We ran r2SCAN+U on La11V12O36 in P1 and found that its bulk-to-shear modulus ratio is 2.09, its longitudinal sound velocity v<sub>L</sub> is 6.76 km s⁻¹, its sound velocity v<sub>T</sub> (shear mode) is 3.65 km s⁻¹, its average sound velocity is 4.08 km s⁻¹, its θ<sub>D</sub> is 528 K and its minimal lattice thermal conductivity (k<sub>min</sub>) is 1.5 W/(m·K). When YRuRhB<sub>2</sub> in No. 119 is calculated with r²SCAN (remark: metallic, and in good metals electrons carry most of the heat), the bulk-to-shear modulus ratio is 1.55, the longitudinal sound velocity v<sub>L</sub> is 5.70 km s⁻¹, the sound velocity v<sub>T</sub> (shear mode) is 3.36 km s⁻¹, the average sound velocity is 3.72 km s⁻¹, the θ<sub>D</sub> is 458 K and the minimal lattice thermal conductivity (k<sub>min</sub>) is 1.2 W/(m·K). We ran r²SCAN on CaLa<sub>2</sub>Ag<sub>2</sub>Al<sub>7</sub> in No. 166 (remark: metallic, and in good metals electrons carry most of the heat) and found that its bulk-to-shear modulus ratio is 1.61, its longitudinal sound velocity v<sub>L</sub> is 5.31 km s⁻¹, its sound velocity v<sub>T</sub> (shear mode) is 3.10 km s⁻¹, its average sound velocity is 3.44 km s⁻¹, its θ<sub>D</sub> is 372 K and its minimal lattice thermal conductivity (k<sub>min</sub>) is 0.84 W/(m·K). We ran r2SCAN+rVV10 on La<sub>4</sub>Bi<sub>2</sub>SbN<sub>2</sub> in No. 12 (remark: metallic, and in good metals electrons carry most of the heat) and found that its bulk-to-shear modulus ratio is 2.05, its longitudinal sound velocity v<sub>L</sub> is 3.40 km s⁻¹, its sound velocity v<sub>T</sub> (shear mode) is 1.85 km s⁻¹, its average sound velocity is 2.06 km s⁻¹, its θ<sub>D</sub> is 200 K and its minimal lattice thermal conductivity (k<sub>min</sub>) is 0.42 W/(m·K). We ran r2SCAN+rVV10 on Mg10AuBi4 in I4/m (remark: metallic, and in good metals electrons carry most of the heat) and found that its bulk-to-shear modulus ratio is 6.04, its longitudinal sound velocity v<sub>L</sub> is 3.05 km s⁻¹, its sound velocity v<sub>T</sub> (shear mode) is 1.12 km s⁻¹, its average sound velocity is 1.27 km s⁻¹, its θ<sub>D</sub> is 127 K and its minimal lattice thermal conductivity (k<sub>min</sub>) is 0.33 W/(m·K). When C<sub>9</sub>H<sub>10</sub>BrNO<sub>4</sub>S in No. 2 is calculated with r2SCAN+rVV10, the bulk-to-shear modulus ratio is 2.79, the longitudinal sound velocity v<sub>L</sub> is 3.13 km s⁻¹, the sound velocity v<sub>T</sub> (shear mode) is 1.54 km s⁻¹, the average sound velocity is 1.73 km s⁻¹, the θ<sub>D</sub> is 236 K and the minimal lattice thermal conductivity (k<sub>min</sub>) is 0.72 W/(m·K). When La<sub>5</sub>CuPb<sub>3</sub> in No. 193 is calculated with r²SCAN (remark: metallic, and in good metals electrons carry most of the heat), the bulk-to-shear modulus ratio is 2.05, the longitudinal sound velocity v<sub>L</sub> is 3.19 km s⁻¹, the sound velocity v<sub>T</sub> (shear mode) is 1.74 km s⁻¹, the average sound velocity is 1.94 km s⁻¹, the θ<sub>D</sub> is 181 K and the minimal lattice thermal conductivity (k<sub>min</sub>) is 0.37 W/(m·K). We ran r²SCAN on HfTiIn<sub>2</sub> in No. 123 (remark: metallic, and in good metals electrons carry most of the heat) and found that its bulk-to-shear modulus ratio is 1.70, its longitudinal sound velocity v<sub>L</sub> is 4.35 km s⁻¹, its sound velocity v<sub>T</sub> (shear mode) is 2.50 km s⁻¹, its average sound velocity is 2.78 km s⁻¹, its θ<sub>D</sub> is 303 K and its minimal lattice thermal conductivity (k<sub>min</sub>) is 0.70 W/(m·K).